First-principles data

When WMo3C4 (space group P63/mmc) (-1.2% biaxial strain in the (0001) plane) is calculated with GGA-PBEsol, the density of states within about 0.4 eV of the Fermi level is 0.315 states/eV per atom, the energy relative to the unstrained cell is 6.716 meV/atom and the mean in-plane stress, positive in tension is -8.864 GPa.

When Sn₇Ge (space group P4̄3m) (+1.5% (110) biaxial strain) is calculated with DFT-LDA, the volume is 33.3 Å³/atom.

We ran GGA-PBE on Ti₅HfC₃N₃ (space group Pm) and found that its formation energy is -1.33 eV/atom.

We ran DFT-LDA on NbSeTe (space group P6̄m2) (P6̄m2 configuration, 35% heteroatomic pairs) (remark: doubtful: it includes the strain energy of another functional's geometry) and found that its energy relative to the P-6m2 order with 30% unlike pairs is -2.856 meV/atom.

When GeSb2Te4 (space group I-4m2) (at 0.5 GPa) is calculated with r²SCAN, the lattice constant a is 6.059 Å, the lattice constant c is 11.99 Å, the density is 6.237 g/cm³, the mean distance to the nearest neighbour is 2.996 Å, the shortest distance from Te to its first shell of neighbours is 2.950 Å and the longest distance from Te to its first shell of neighbours is 3.044 Å. In experiments on GeSb2Te4 (stable, layered, R-3m) at ambient pressure, the density is 6.467 g/cm³ (calculated from lattice parameters).

We ran GGA-PBEsol on Re₂Zn₂O₇ (space group Fd3̄m) and found that its net magnetic moment is 0.12 μB/atom.

When RuCoNi (space group I4mm) is calculated with GGA-PBEsol (remark: doubtful), the net magnetic moment is 0.39 μB/atom.

We ran CHGNet 0.3.0+D3(BJ) (machine-learned potential) on TiZrSr₂O₆ (space group P4/mmm) (at 1.5 GPa) and found that its volume is 13.2 Å³/atom.

We ran r²SCAN on Mo₄Ta₂NbHf (space group P4/mmm) and found that its calculated band gap is 0.00 eV.

When kieserite-type H₂CoSeO₅ is calculated with GGA-PBE, the net magnetic moment is 0.33 μB/atom.

We ran EAM (force field) on Cu₃AgPt (space group Cm) and found that its volume is 13.3 Å³/atom.

When Mg₄As₂O₉ (space group P3̄) (P3̄ configuration, 25% heteroatomic pairs) is calculated with MACE-MPA-0 (machine-learned potential), the energy relative to the P-3c1 order with 50% unlike pairs is 286.8 meV/atom.

When Co3Au3Sn2 (space group R3m) (at 4 GPa) is calculated with optB88-vdW, the density of states within about 0.2 eV of the Fermi level is 0.918 states/eV per atom, the spin polarisation near the Fermi level is -49.61 % and the largest spin moment on one atom is 1.447 μB.

We ran GGA-PBEsol on In₄CuAg (space group I422) (-3% (110) biaxial strain) and found that its volume is 19.8 Å³/atom.

When Ruddlesden–Popper Ru₂Sr₃O₇ (space group I4/mmm) (uniaxially strained by -2.25% along [110], zero transverse strain) is calculated with GGA-PBE, the calculated band gap is 0.00 eV.

We ran GGA-PBE on InAg (space group P6̄m2) (+3% (0001) biaxial strain) and found that its density of states within about 0.2 eV of the Fermi level is 0.305 states/eV per atom, its mean Fermi velocity is 11.38 10⁵ m/s and its mean in-plane stress, positive in tension is 1.853 GPa.

We ran r²SCAN on AlCoMnNb (space group F4̄3m) (-1% (001) biaxial strain) and found that its volume is 12.7 Å³/atom.

We ran RPBE on MoRe₂O₉ (space group P4/mmm) and found that its formation energy is -1.75 eV/atom.

We ran PET-MAD-S 1.6+D3(BJ) (machine-learned potential) on a 2D sheet of Al₂SeS (using the Ga₂SeS cell parameters) and found that its lowest optical phonon at the zone centre (negative if imaginary) is 71.99 cm⁻¹.

When Ti₂ZrPb₃O₉ (space group Pmm2) is calculated with PET-MAD-S 1.6 (machine-learned potential), the volume is 13.5 Å³/atom.

We ran LAK on rock-salt ScN (strained +2.25% in shear between [001] and [110]) and found that its lowest optical phonon at the zone centre (negative if imaginary) is 321.1 cm⁻¹.

When InScYN₃ (space group P3m1) (+3% (0001) biaxial strain) is calculated with HSE, the calculated smallest direct gap is 2.964 eV.

When ScPO4 (space group I-4) is calculated with r²SCAN (remark: doubtful), the mean electron effective mass is 0.68 m_e.

We ran GGA-PBE on Al₂GaInSc₈N₁₂ (space group P1̄) (ε_biax = -4.5% in the (001) plane, all other strains zero) and found that its lowest optical phonon at the zone centre (negative if imaginary) is 146.6 cm⁻¹.